## PdCo$_2$Fe (C2/m)
DFT (PBEsol) results
average distance from the Pd site to its 14 nearest neighbors: 2.668 Å